Computed values

According to r²SCAN, interstitial B in V6Ni16Si7 G-phase has a change of the cell's net moment with one B atom added of -0.72 μB.